{"formula": "RbAlBP2O8(OH)", "sg": "P21/c", "xc": "r²SCAN", "ΔE_hull [meV/atom]": 0.0, "cohesive energy Ec [eV per atom]": 5.56, "density ρ [g/cc]": 3.07}
{"formula": "Zr7Pt3", "sg": "P63mc", "xc": "r²SCAN", "ε1 at 633 nm": -3.7, "imaginary part of the dielectric function at 633 nm": 22}